[GGA-PBEsol] Ca4Pb6As6O24BrCl (P-3): hole eff. mass (directional harmonic avg.) = 1.355 m_0, VRH shear modulus G = 27.25 GPa, E_VRH = 71.60 GPa, highest zone-center phonon frequency of the computed cell = 867.1 cm-1, ΔE_mix vs. P63/m Ca2Pb3As3O12Cl and P63/m Ca2Pb3As3O12Br = 0.110 meV atom⁻¹, ν_H = 0.314
[r²SCAN] Ag2 Cu1 In1 O8 P2 (#12) (remark: doubtful): hole eff. mass (directional harmonic avg.) = 7.538 m_0
[LDA+SOC] Cs2 H6 Na1 Sc1 (#225): hole eff. mass (directional harmonic avg.) = 0.969 m_0
[mBEEF] LiSr4Nb3O12 (Im-3m) (remark: doubtful): hole eff. mass (directional harmonic avg.) = 1.368 m_0
[r²SCAN] Cd3 Mg2 Se1 Te4 (#160): hole eff. mass (directional harmonic avg.) = 0.336 m_0
[r²SCAN] Ba3 Bi2 Na3 P1 (#189): hole eff. mass (directional harmonic avg.) = 0.263 m_0
[SCAN] PdGeSe3 (C2/m): hole eff. mass (directional harmonic avg.) = 1.140 m_0, median energy of optical transitions = 3.493 eV
[rVV10] O6 Pd2 Se1 Te1 (#8) (remark: doubtful): hole eff. mass (directional harmonic avg.) = 2.350 m_0
[r²SCAN] Mg1 N8 W4 Zn3 (#12): hole eff. mass (directional harmonic avg.) = 0.570 m_0, ΔE_mix vs. P63/mmc MgWN2 and P63/mmc ZnWN2 = -1.474 meV atom⁻¹
[rSCAN] Bi1 La2 O8 Sb1 (#5) (remark: doubtful): hole eff. mass (directional harmonic avg.) = 1.993 m_0
[r²SCAN] Ag4 C4 N4 S3 Te1 (#6): hole eff. mass (directional harmonic avg.) = 0.652 m_0, ΔE_mix vs. Pnnm AgCNS and Pnnm AgCNTe = 10.52 meV atom⁻¹
[GGA-PBEsol] K1 Li1 Mg1 O2 (#12) (remark: doubtful): hole eff. mass (directional harmonic avg.) = 2.694 m_0